Calculations on monoclinic copper manganese chloride Cu2MnCl6 (No. 14) with r²SCAN+U yield a m*_DOS (electrons) of 2.9 mₑ, a Nc at 300 K of 1.3e+20 per cm³, an energy separation to the next conduction band of the same spin of 0.06 eV, a hole eff. mass of 5.8 mₑ, a density of states effective mass of holes of 7.3 mₑ and an effective density of states at the valence band edge at 300 K of 4.9e+20 per cm³.